[r²SCAN] hexagonal Mo2AsB in P-6m2: density of states within about 0.2 eV of the Fermi energy = 0.371 states/eV per atom, Fermi velocity averaged over the Fermi surface = 4.380 10⁵ m/s, Hill-averaged shear modulus GH = 133.8 GPa, isotropic Young's modulus in the Voigt–Reuss–Hill (VRH) scheme = 336.7 GPa, C11 = 338.8 GPa, C12 = 134.9 GPa